Q: What does HSE06 on r2SCAN geometries give for an O atom (bonded to 3 In; to 4 In without the defect; 2.61 Å from the defect) at an O vacancy (charge +2; the missing O was bonded to 4 In; nearest metals In at 2.2 Å, In at 2.2 Å, In at 2.4 Å, In at 2.4 Å and In at 3.0 Å) in amorphous In-Zn oxide (In:Zn = 5:1) (remark: such values missed their lab check; a learned potential made the glass)?
A: The ¹⁷O NMR quadrupolar coupling parameter C_Q is 2.96 MHz.

Task: estimate the LAK on r2SCAN geometries result for an O atom (bonded to 3 Ga; 3.51 Å from the defect) at interstitial H (charge +1; as a hydroxyl; nearest metals Ga at 2.4 Å, Zn at 2.5 Å, Zn at 2.6 Å, Ga at 2.8 Å and Ga at 3.1 Å) in amorphous Ga-Zn mixed oxide with a molar Ga-to-Zn ratio of 2:1 (remark: such values missed their lab check; a learned potential made the glass).
Answer: ¹⁷O NMR quadrupolar coupling parameter C_Q 5.06 MHz

Q: What does LAK on r2SCAN geometries give for an O atom (bonded to 3 Zn; to 4 Zn without the defect; 3.19 Å from the defect) at an O vacancy holding two H (charge 0; as two H on metals; the missing O was bonded to 4 Zn; nearest metals Zn at 1.7 Å, Zn at 2.0 Å, Zn at 2.5 Å, Zn at 3.1 Å and Zn at 3.4 Å) in amorphous In-Zn mixed oxide with a molar In-to-Zn ratio of 1:3 (remark: such values missed their lab check; a learned potential made the glass; includes a lasting rearrangement of the glass)?
A: The ¹⁷O NMR quadrupolar coupling parameter C_Q is 4.64 MHz.

Q: What does r2SCAN meta-GGA give for an O atom (bonded to 4 In; 2.74 Å from the defect) at interstitial H (charge -1; as H on metal; nearest metals Zn at 1.7 Å, In at 1.9 Å, In at 3.1 Å, Zn at 3.2 Å and In at 3.2 Å) in amorphous InGaZnO_x (In/Ga/Zn molar ratio 4/1/1) (remark: such values missed their lab check; a learned potential made the glass; usually not the lowest form at this charge; the sign means little, as η is near 1)?
A: The ¹⁷O NMR quadrupolar coupling parameter C_Q is -2.12 MHz and the η_Q is 0.91.

Q: What does LAK on r2SCAN geometries give for an O atom (bonded to 2 Ga and 1 Zn; to 3 Ga and 1 Zn without the defect; 2.87 Å from the defect) at an O vacancy holding two H (charge +2; as one H on metal and a hydroxyl; the missing O was bonded to 3 Ga; nearest metals Ga at 1.6 Å, Ga at 2.6 Å, Ga at 3.0 Å, Ga at 3.3 Å and Ga at 3.3 Å) in amorphous Ga-Zn mixed oxide with a molar Ga-to-Zn ratio of 5:1 (remark: such values missed their lab check; a learned potential made the glass)?
A: The ¹⁷O NMR quadrupolar coupling parameter C_Q is 4.37 MHz.

Q: What does LAK on r2SCAN geometries give for an O atom (bonded to 1 In and 3 Zn; 2.91 Å from the defect) at an O vacancy holding one H (charge -1; as H on metal; the missing O was bonded to 1 In and 3 Zn; nearest metals Zn at 1.6 Å, Zn at 1.9 Å, In at 2.1 Å, Zn at 2.5 Å and Zn at 3.1 Å) in amorphous In-Zn mixed oxide with a molar In-to-Zn ratio of 1:5 (remark: such values missed their lab check; a learned potential made the glass; it may ionize in a larger cell; metals trap two of the electrons, and in HSE06 such forms are almost never as stable as charge +1)?
A: The ¹⁷O NMR quadrupolar coupling parameter C_Q is 2.47 MHz.

Q: What does LAK on r2SCAN geometries give for an O atom (bonded to 3 Ga; 3.09 Å from the defect) at an O vacancy (charge +2; the missing O was bonded to 4 Ga; nearest metals Ga at 2.1 Å, Ga at 2.1 Å, Ga at 2.3 Å, Ga at 2.4 Å and Ga at 3.1 Å) in amorphous Ga2O3 (remark: such values missed their lab check; a learned potential made the glass)?
A: The ¹⁷O NMR quadrupolar coupling parameter C_Q is 6.52 MHz.

Q: What does r2SCAN meta-GGA give for an O atom (bonded to 4 Zn; 2.94 Å from the defect) at an O vacancy (charge 0; the missing O was bonded to 4 Zn; nearest metals Zn at 1.5 Å, Zn at 1.5 Å, Zn at 1.9 Å, Zn at 2.4 Å and Zn at 3.4 Å) in amorphous Ga-Zn mixed oxide with a molar Ga-to-Zn ratio of 1:5 (remark: such values missed their lab check; a learned potential made the glass)?
A: The ¹⁷O NMR quadrupolar coupling parameter C_Q is 1.80 MHz and the η_Q is 0.55.